r2SCAN predicts that SrB$_4$O$_7$ in Pmn2$_1$, #31 has a calculated E$_g$ (direct) of 8.38 eV.